Calculated properties

Within r2SCAN meta-GGA, a Ga atom (with a share of the trapped electrons; neighbours O at 1.88, 1.93 and 1.95 Å; nearest metal Zn at 2.55 Å; 1.63 Å from the defect) at an O vacancy (charge 0; the missing O was bonded to 1 In, 1 Ga and 2 Zn; nearest metals Ga at 1.6 Å, Zn at 1.8 Å, In at 2.2 Å, Zn at 2.6 Å and Ga at 3.5 Å) in underdense amorphous InGaZnO4 of density 5.53 g/cm³ (remark: such values missed their lab check; a learned potential made the glass) is found to have a quadrupole coupling C_Q of ⁷¹Ga of -25.2 MHz and a field-gradient asymmetry η of 0.70.